Calculated properties

| formula | symmetry | system | method | remark | result |
|---|---|---|---|---|---|
| clean rutile TiO₂(110) | - | ordered monolayer of the carboxylic acid C11H5F17O2 (R-COOH → RCOO* + H*, R = 1H,1H,2H,2H-perfluorodecyl, H* on a surface anion), surface density 2.09 molecules per nm², 2 in each cell | rev-vdW-DF2 | this kind of calculation missed its lab check; sensitive to the slab's thickness; such tilts were far too large | mean θ_tilt (tail axis to surface normal) 61 deg |
| beta-gallium oxide | No. 12 | vacancy-C pair (VO–CO), O sites with 3 Ga ligands, mean bond length 1.91 Å, and 4 Ga ligands, mean bond length 2.01 Å, net spin moment 1 μB when the charge is +1 and 0 μB when it is 0, metastable geometry at charge 0 | DD-r2SCAN + one-dimensional multiphonon theory with HSE06 coupling | one charge is never the lowest (negative U); other routes probably dominate; such values missed their lab check badly, and real capture can be far faster | electron trapping cross-section at 300 K, direct multiphonon mechanism, trap charge +1 before capture 3.4e-15 cm² |
| amorphous AlF3 | - | ligand transfer F* + Zn(C2H5)2 → C2H5* + ZnF(C2H5), which hands C2H5 to a top Al atom (originally bonded to 5 F), 1.39 nm² cell | rev-vdW-DF2//r2SCAN+rVV10 | not checked against measurements; one site of one small amorphous model | ΔE_min of the bound states found relative to the separated reactants -1.19 eV; E(separated products) − E(most strongly bound state found) 1.79 eV |
| amorphous In-Ga-Zn oxide (In:Ga:Zn = 2:1:3) | - | Zn atom (bonded to 4 O at 1.89 to 2.15 Å), defect-free, quenched sample 7 | HSE06 on r2SCAN geometries | such values missed their lab check; a learned potential made the glass | zinc-67 quadrupolar coupling C_Q -26.5 MHz |
| diamond cubic silicon | No. 227 | Zn-Pt pair (ZnSi–PtSi), charge -1, spin 1/2, about Cs symmetry, nucleus: Zn with 3 Si at 2.35 to 2.37 Å and 1 Pt at 2.54 Å, part of the defect, 2.54 Å from the atom with the most spin | HSE06 | sensitive to the k-mesh; rough, as it's sensitive to the k-mesh; the isotropic part lacks core polarization | isotropic hyperfine coupling constant of ⁶⁷Zn -10.5 MHz; ⁶⁷Zn anisotropic hyperfine constant b (A∥ = a + 2b) 2.11 MHz |
| La₂Si₂O₇ in the amorphous state | - | reaction La-O + H2S → La-SH + H-O of one molecule with one La-O bond, representative La–O bond of 2.43 Å, attacked La 6-coordinated by O, leaving O bonded to 1 Si and 2 La at 116° and 136° to the bond, product state | r2SCAN+rVV10 | a learned potential made the glass; other bonds change too; the attacked bond doesn't fully break | La(attacked)–O(leaving) distance 2.82 Å; d(La–S) between the attacked atom and the S from the molecule 3.27 Å; distance between the S of the molecule and the transferred H 1.84 Å; r(leaving O···transferred H) 1.07 Å |
| amorphous Ga-Zn oxide (Ga:Zn = 1:1) | - | Ga atom (bonded to 4 O; 2.50 Å from the defect) at interstitial H (charge -1; as a hydroxyl; nearest metals Zn at 2.4 Å, Ga at 2.5 Å, Ga at 2.6 Å, Zn at 2.6 Å and Ga at 2.9 Å) | r2SCAN | such values missed their lab check; a learned potential made the glass; metals trap two of the electrons; the sign means little, as η is near 1 | ⁷¹Ga QCC (C_Q) 18.3 MHz; quadrupole asymmetry parameter η 0.99 |
| hafnium silicate | No. 141 | vacant Si site (VSi), charge +2, spin 2, about Cs symmetry, nucleus: O with 1 Si at 1.65 Å and 2 Hf at 2.15 to 2.25 Å, 2.59 Å from the atom with the most spin | HSE06 | a lower, rearranged state exists; the state is in doubt | site-projected net spin of p character (PAW sphere) 0.185 electrons |
| gaseous PH2(NiPr2)⁺ | - | doublet, cation of: (diisopropylamino)phosphine | ωB97X-D3(BJ) | the ion is at best metastable | Hirshfeld partial charge on phosphorus 0.34 e; net Hirshfeld charge on each monatomic H ligand of the central P 0.06 e; Hirshfeld charge on the diisopropylamido ligand 0.55 e; Hirshfeld spin density on P 0.31; Hirshfeld N_α − N_β for each terminal H on the central P 0.05; Hirshfeld ligand spin population, NiPr2 0.61 |
| bixbyite indium oxide | No. 206 | Al-Al pair (AlIn–AlIn), charge +1, spin 1/2, on the In site with 6 O at a mean 2.18 Å and the In site with 6 O at a mean 2.19 Å, about C1 symmetry, nucleus: In with 6 O at 2.13 to 2.25 Å, 3.88 Å from the atom with the most spin | DD-PBE0 on HSE06 geometries | - | quadrupolar coupling constant C_Q of ¹¹⁵In -94.3 MHz; net unpaired spin inside the atomic Voronoi polyhedron 0.000 electrons |
| InGaZnO₄ (R3m) containing 1.4×10²¹ cm⁻³ of Se_Ga defects (11.1% of Ga sites) | - | crystal with Ga and Zn in separate layers, periodic array of neutral dopants, at the undoped r2SCAN lattice, lowest competing form, site symmetry m | r2SCAN | not checked against measurements | energy relative to the preferred form with site symmetry m 0.14 eV; avg. NN bond length at the Se atom 2.094 Å; smallest interatomic separation between Se and its nearest neighbors (NN) 1.840 Å; maximum nearest-neighbor (NN) distance d_max of Se 2.288 Å; distance of Se from the ideal lattice position 0.32 Å; magnetic moment per impurity atom 1 μ_B |
| NH₂ adsorbed on Ir(111) precovered with 2.5 Me-amd per nm² | - | 1.61 nm² cell, Me-amd: N,N'-dimethylacetamidinate | optB88-vdW//rev-vdW-DF2 | the same calculation in rev-vdW-DF2 missed its lab check on clean surfaces | formation energy w.r.t. NH₃(g) + H₂(g) -0.17 eV |
| the first intermediate in the aqueous cleavage of the Ti-O bond of Ti(OH)3-OTi(OH)3 (a cluster model of TiO2) by oxalic acid | - | 3 further explicit waters, etchant at 1 mol/L, a path on which the metal first binds the new group; at this point: with the bond whole and a new group other than water on the metal | B3LYP-D4/C-PCM | - | distance between the central Ti and the leaving O 1.822 Å |
| Ru(0001) with one hcp-bound O atom per four top-layer Ru atoms (2×2 periodicity) | - | surface Ru atom (bonded to 9 Ru, and to F of the adsorbate; 1.2 Å below the adsorbate-free surface's top heavy atom) beside intact adsorbed CH3F, surface concentration Γ = 0.99 nm⁻² | PBEsol ΔSCF on r2SCAN+rVV10 geometries | its lab check passed, but had no case like this | Ru 3d5/2 binding energy (referenced to the Fermi level, calibrated to one measured line) 279.66 eV; E_B(Ru 3d5/2) − E_B(substrate Ru 3d5/2) -0.33 eV |
| hydroxylated m-HfO₂(1̄11) (2.3 terminal OH nm⁻², 2.3 bridging OH nm⁻²) | - | reaction O-H* + O-Sn(NMe2)3* → (O)2Sn(NMe2)2* + HNMe2 (later ligand exchange; following O-H* + Sn(NMe2)4 → O-Sn(NMe2)3* + HNMe2; the grafted Sn is bonded to two O of the surface), 1.31 nm² slab cell | ωB97M-V//r2SCAN+rVV10 | not checked against measurements; other bonds change too | reaction energy ΔE_r to the isolated products 2.08 eV; energy required to desorb the gaseous product 1.18 eV |
| HI* dissociation to H* + I* on I-precovered (6.7 nm⁻²) Si-terminated Mo₃Si(110) | - | simulation cell of 1.35 nm² in the surface plane | harmonic transition-state theory on optB88-vdW//rev-vdW-DF2 | the same calculation in rev-vdW-DF2 missed its lab check on clean surfaces' barriers; any barrier to entering the layer is left out | log10 of the probability of reaction per impinging gas molecule at 300 °C, provided the layer does not block it -3.1 |
| an extra Ge atom in amorphous SiO2 with one OH group to six Si | - | mean over cells' lowest sites | HSE06 on r2SCAN geometries | not checked against measurements; the glass is a bond-switching model | transition level (0/2+) above E_v 3.16 eV |
| O-covered Nb(110) at a coverage of 4.3 O atoms/nm², starting from the clean surface | - | lateral cell area of 0.92 nm² | RPBE//r2SCAN+rVV10 | r2SCAN+rVV10 missed its lab check on level shifts | work function (WF) 4.06 eV; Δφ vs. the unmodified surface -0.32 eV |
| Si₂H₆ adsorbed on Rh(211) precovered with 1.7 hfac per nm² | - | 1.78 nm² cell, hfac: hexafluoroacetylacetonate | rev-vdW-DF2 | an adsorbed state may be short-lived; only a state on top of the layer, and a chemisorbed one may have been missed; it may split as it lands; the layer has a lower arrangement that the search missed | total net Bader charge summed over the adsorbate atoms 0.05 e; adsorption-induced work function shift Δφ 0.02 eV; ω_max of the adsorbate (harmonic) 2197 cm^-1 |
| gaseous SiF(NH2) | - | name: amidofluorosilicon | G0W0@ωB97X-D3(BJ)//ωB97X-D3(BJ) | - | negative of the energy of occupied level 7 relative to vacuum, counted from the highest, degenerate levels grouped 18.4 eV |
| α-cristobalite SiO2(101) with 4.9 single silanols per nm² | - | O atom (in a molecule with no bond to the surface; bonded to C and Si; accepting an H bond from O; one of 3 alike) of intact adsorbed Si(nPr)(OMe)3, coverage 0.61 per nm² | HSE06 ΔSCF on r2SCAN+rVV10 geometries | not checked against measurements | core-level O 1s binding-energy shift (relative to O bonded to C and Si in gaseous Si(nPr)(OMe)3) 0.76 eV |
| Ta₄N₃ | No. 139 | Rhᵢ migration, ordered-vacancy NaCl-type structure | r2SCAN | - | Bader atomic charge of rhodium in the transition-state configuration -1.41 e; m_Rh at the TS 0 μ_B; transition-state relaxation volume 20.7 Å³; d_min(Rh-Ta) at the TS 2.37 Å; d_min(Rh-N) at the TS 2.91 Å |
| O_i near the a-SiO₂/a-InGaZnO₄ interface | - | 5.1 Å into the amorphous InGaZnO4 from interface 1, bonded to 1 O at charge +2, bonded to 1 Ga + 1 In + 1 Zn at charge 0, Fermi level at the VBM of amorphous InGaZnO4, against O2 molecules | r2SCAN | one site in one model; includes a wider rearrangement of the stack; its depth differs with its charge; not checked against measurements | formation energy (q = +1) 0.64 eV |
| pristine Pd(111) | - | Si atom (bonded to N and 3 C) of intact adsorbed SiMe3(NMe2), surface concentration Γ = 0.95 nm⁻² | PBEsol ΔSCF on r2SCAN+rVV10 geometries | its lab check passed, but had no case like this | Si 2p3/2 binding energy (referenced to the Fermi level, calibrated to one measured line) 100.55 eV |